## MgZr2Pt9 (P4/mmm, tetragonal), ε_biax = +1% in the (110) plane
HSEsol results
density of states within about 0.4 eV of the Fermi level: 0.423 states/eV per atom
energy relative to the unstrained cell: 4.191 meV/atom
mean in-plane stress, positive in tension: 4.285 GPa

## PbMn4Se2Te3 (I-4m2)
PBEsol+DMFT results
computed band gap: 1.44 eV

## V2Sn3Se10 (P-3m1, trigonal), at a pressure of 8 GPa
M06-SX results
largest spin moment on one atom: 1.472 μB

## TiTaCo5Pt (Pmm2, orthorhombic)
DFT-HSE06 results
remark: without LO-TO splitting
highest zone-center phonon: 305 cm-1